- reaction Ru(EtCp)2* → Ru(cyclo[C(CHCH3)CHCHCHCH])(EtCp)* + H* on Ru(0001) precovered with 5.0 O per nm², 1.59 nm² cell: RPBE//rev-vdW-DF2 (remark: the barrier may be too high, as the path starts above the reactants' lowest state; any barrier to entering the layer is left out) apparent activation energy relative to the gas-phase reactant 1.65 eV
- bare TiN(100), ordered monolayer of the phosphonic acid C10H6F17O3P (R-PO(OH)2 → RPO3H* + ½ H2, R = 1H,1H,2H,2H-perfluorodecyl), 2.8 molecules per nm², 1 per cell: optB88-vdW on rev-vdW-DF2 geometries (remark: not checked against measurements) reaction energy per molecule relative to the uncoated surface and gas-phase molecules (negative = favorable) -4.01 eV
- the aqueous cleavage of the Si-O bond of SiF-O at a corner of the cage Si4O6, whose other corners bear H (a cluster model of SiO2) by HF2⁻, 3 further explicit waters, etchant at 1 mol/L, associative path: LC-ωPBE-D3(BJ)/SMD//B3LYP-D4 (remark: this method missed its lab check) Gibbs free energy of the reactant complex relative to the separated reactants at 25 °C 35.3 kJ/mol, free energy of the Si–F bond-forming transition state TS1 relative to the isolated reactants at 25 °C 39.0 kJ/mol, Gibbs free energy at 25 °C of adduct intermediate Int1 referenced to the infinitely separated reactants -4.6 kJ/mol, free energy of the second transition state (Si–F bond formation and hydrogen transfer) with respect to the isolated reactants at 25 °C 5.0 kJ/mol, free energy of intermediate 2 (an adduct) with respect to the isolated reactants at 25 °C -24.8 kJ/mol, ΔG(separated reactants → product complex) at 25 °C -79.5 kJ/mol
- zinc-blende SiGe [F-43m], B on Si's site next to Sb on Si's site, an ordered alloy, in its lowest form at each charge: DD-r2SCAN (remark: not checked against measurements) minimum principal component of the elastic dipole tensor for q = 0 (positive = expansive) -2.6 eV, intermediate eigenvalue of the elastic dipole tensor in charge state 0 (positive for lattice expansion) -2.5 eV, highest principal component of the elastic dipole tensor, P<sub>max</sub> (charge state 0, positive for expansion of the host) -1.8 eV
- one Re atom on a free-standing octahedral (1T) SnS<sub>2</sub> monolayer missing one S atom from the upper face and a nearest S atom from the lower face: rev-vdW-DF2 on r2SCAN+rVV10 geometries (remark: the same calculation in r2SCAN+rVV10 missed its lab check; the top is a crossing of two electronic states; a second code binds it more weakly) transition-state energy relative to the isolated atom, for passage through the sheet -4.81 eV
- tetragonal Hf<sub>0.5</sub>Zr<sub>0.5</sub>O<sub>2</sub> (P42/nmc), stress-free, one quasi-random Hf16Zr16O64 cell: HSE06 on r2SCAN+rVV10 geometries (remark: not checked against measurements) highest occupied level relative to that of the polar Pca2_1 phase, aligned at the anions -0.20 eV, lowest unoccupied level relative to that of the polar Pca21 phase, aligned at the anions 0.03 eV
- elementary step CH<sub>3</sub>C(CH)CH<sub>3</sub>* + * → CH<sub>3</sub>C(C)CH<sub>3</sub>* + H* on Ni(111): r2SCAN+rVV10//rev-vdW-DF2 (remark: not checked against measurements) reaction energy with each species adsorbed separately -0.32 eV
- Cu [Fm-3m], Si_Cu–Cl_Cu defect pair, 108-site supercell, 3.09 Å apart, on lattice sites 2.53 Å apart, sharing no host neighbours: r²SCAN excess relaxation volume of the pair over the two separated defects combined 0.8 Å³, max. displacement of a matrix atom 0.18 Å, Si Bader charge 0.09 e, nearest Si–Cu separation 2.41 Å, Si off-site displacement 0.16 Å, Cl Bader charge -0.61 e
- silanol-terminated alpha-cristobalite SiO<sub>2</sub> (101) surface, 4.9 OH nm⁻², all single silanols, etch step (*O)3SiF + FNO(g) → (*O)2SiF2 + *ONO (FNO breaking the Si-O back bond), 1.63 nm² cell: ωB97M-V//r2SCAN+rVV10 with a CCSD(T) cluster correction (remark: not checked against measurements) adsorption energy of the reactant in the initial state, negative when bound -0.49 eV, E(product) − E(separated reactants) 0.21 eV
- gas-phase reaction Hf(NMe2)4(AsH3) → Hf(NMe2)4 + AsH3: PBE0-D3(BJ) (remark: a ligand is only loosely held) r(Hf-As), leaving ligand, reactant geometry 3.982 Å, total Wiberg-Mayer bond order to the dissociating ligand 0.02, Bader charge of the leaving ligand in the reactant 0.00 e, electronic dissociation energy to unrelaxed fragments 24 kJ/mol
- aqueous conversion of [Cu(NH3)(OH)(H2O)3]⁺ (square pyramidal, doublet) to [Cu(NH3)(OH)(H2O)2]⁺ (square planar, doublet), balanced by liquid water: ωB97M-V/SMD//B3LYP-D4 with no outer waters (remark: not checked against measurements) standard Gibbs energy difference (products − reactants) at 25 °C 2.4 kJ/mol
- Ca-doped tetragonal (P42/nmc) ZrO<sub>2</sub> with Ca on 3.12% of cation sites and compensating vacancies on 1.56% of O sites, clamped to the polar phase's (111) plane at -3% biaxial strain, in its own lowest orientation, one quasi-random Zr31CaO63 cell: LDA (remark: not checked against measurements; the tetragonal cell is distorted, and is tetragonal only on average) minimum pseudocubic lattice parameter 5.025 Å, intermediate edge length of the pseudocubic cell 5.054 Å, length of the longest pseudocubic cell edge 5.093 Å
- rock-salt MgO, Li<sub>Mg</sub>-V<sub>Mg</sub> associate, in its lowest form at each charge: HSEsol (remark: not checked against measurements) relaxation volume of the defect with charge 0 3.9 Å³
- chlorine-passivated silicon (001) 2×1 surface having SB steps with rebonded edge atoms, reaction SiH2(g) + Cl* → SiH2Cl* (insertion in a surface bond) at a surface Si atom that is rebonded to a step, 4.73 nm² cell: r2SCAN+rVV10 (remark: not checked against measurements; a structure isn't fully relaxed) ΔE<sub>ads</sub> before reaction (negative if bound) -1.84 eV, best-site reaction energy, separated reactants to product (best of the sites found) -3.06 eV
- reaction cyclo[C(CH3)N(CH3)SiN(CH3)]* → SiN(C(CH3)(NCH3))(CH3)* on Ir(111): rev-vdW-DF2 (remark: this method missed its lab check) activation barrier relative to the adsorbed reactant 0.60 eV
- a-SiBCN (8 at.% H, Si<sub>28</sub>B<sub>24</sub>N<sub>54</sub>C<sub>8</sub>H<sub>10</sub> supercell), reaction B-N + H2 → B-H + H-N of one molecule with one B-N bond, at one 1.55 Å bond picked for a low transition state, with the attacked B bonded to 3 N, and the leaving N to 2 B and 1 Si at angles of 105° and 118° to the bond, at the transition state: r2SCAN+rVV10 (remark: the glass is a bond-switching model) net Bader charge of the boron atom under attack 2.14 e, AIM charge on the departing nitrogen atom -2.18 e, Bader charge of the molecule's attacking hydrogen -0.09 e, AIM charge on the hydrogen atom being transferred 0.09 e
- a-SiO<sub>2</sub> with OH:Si = 1:6 (Si<sub>36</sub>O<sub>75</sub>H<sub>6</sub> cell), reaction Si-OH + NH3 → Si-NH2 + H2O of one molecule with one Si-OH bond, at one 1.61 Å bond picked for a low transition state, with the attacked Si bonded to 4 O, and the leaving O to 1 H and 1 Si at an angle of 131° to the bond: r2SCAN on r2SCAN+rVV10 geometries (remark: not checked against measurements; the glass is a bond-switching model) relative energy ΔE of the reactant complex (free gas + empty glass = 0) -0.12 eV
- amorphous TiO2 with 4.1 OH per nm², reaction O-[C4H12NSi]* + MoCl5 → O-MoCl4* + [C4H12NSi]Cl* at a full inhibitor layer of bis(dimethylamino)dimethylsilane (bound by SiMe2(NMe2)2 + H* → SiC4H12N* + C2H7N; 2.0 per nm²), 1.46 nm² cell: rev-vdW-DF2//r2SCAN+rVV10 (remark: not checked against measurements; one patch of a glass that a learned potential made; the adsorbed precursor is ionized, so this holds only at about one per cell) ΔE‡ (from the adsorbed state) 1.05 eV
- ZnS [F-43m], undissociated screw dislocation, Burgers vector 1/2⟨110⟩, line along ⟨110⟩, core structure: shuffle set, in the middle of a six-membered ring, dipole array with cores 19 Å apart: dielectric-dependent r2SCAN hybrid on r2SCAN geometries (remark: not checked against measurements) E/L (core + elastic) 0.616 eV/Å
- reaction Rh(acac)(cod)* + O* → Rh(cyclo[CCH2CH2CHCHCH2CH2CH])(acac)* + OH* on Rh(211), acac: acetylacetonate, cod: 1,5-cyclooctadiene: harmonic transition-state theory on RPBE//rev-vdW-DF2 log10 of the forward rate constant in s⁻¹ at 200 °C, per site at unit coverages 1.1, log10 of the forward rate constant in s⁻¹ at 300 °C, per site at unit coverages 3.3, log10 of the forward rate constant in s⁻¹ at 400 °C, per site at unit coverages 4.8, log10 of the site-normalized backward rate constant in s⁻¹ at unit coverages, 300 °C -4.5
- alpha-AlF<sub>3</sub> (01-12), 5-fold coordinated site, reaction Al* + 3 F* + 2 HNMe2(g) → Al vacancy + AlF(NMe2)2(g) + 2 HF(g) at a top Al atom (originally bonded to 5 F), 1.92 nm² cell: rev-vdW-DF2//r2SCAN+rVV10 (remark: r2SCAN+rVV10 missed its lab check on which materials etch) overall reaction energy per removed atom 6.67 eV
- amorphous oxide of In and Zn in the atomic ratio 1:3, O atom (bonded to 3 In and 1 Zn; 3.62 Å from the defect) at an O vacancy (charge 0; the missing O was bonded to 1 In and 3 Zn; nearest metals Zn at 1.7 Å, Zn at 1.9 Å, In at 2.2 Å, Zn at 2.4 Å and Zn at 3.1 Å): HSE06 on r2SCAN geometries (remark: such values missed their lab check; a learned potential made the glass; it may ionize in a larger cell) ¹⁷O QCC (C_Q) 3.52 MHz
- the reaction Al(CH3CH(CH2)CH3)(Me-amd)* → Al(CH3CH(CH2)CH3)* + Me-amd* on Al/Sc-terminated Al3Sc(111), Me-amd: N,N'-dimethylacetamidinate: r2SCAN+rVV10//rev-vdW-DF2 (remark: the same calculation in rev-vdW-DF2 missed its lab check; DFT didn't follow the whole path) activation barrier relative to the adsorbed reactant 0.43 eV
- melt-quenched amorphous InGaZnO<sub>4</sub> (quench rate 3 K/ps), O atom (bonded to 2 In, 1 Ga and 1 Zn; to 2 In and 1 Ga without the defect; 2.10 Å from the defect) at an O vacancy holding two H (charge 0; as two H on metals; the missing O was bonded to 2 In and 1 Zn; nearest metals In at 2.0 Å, In at 2.1 Å, Zn at 2.2 Å, Ga at 2.9 Å and Zn at 3.3 Å): r²SCAN (remark: not checked against measurements; a learned potential made the glass; with the core hole its sign may differ) initial-state O 1s binding energy relative to the average for oxygen in the defect-free film 0.28 eV, defect-induced initial-state shift in the O 1s binding energy of the same atom 0.39 eV